| Formula | System | Functional | Remark | Isotropic HFCC of ²⁹Si [MHz] | Anisotropic ²⁹Si hyperfine constant b (A∥ = a + 2b) [MHz] |
|---|---|---|---|---|---|
| Si | point defect Hᵢ, charge 0, spin 1/2, about D3d symmetry, nucleus: Si with 4 Si at 2.35 to 2.36 Å, 4.46 Å from the atom with the most spin, mean of 6 alike | HSE06 hybrid DFT | this charge is never the stable one; probably depends on the cell's size; the isotropic part lacks core polarization | -8.17 | -0.24 |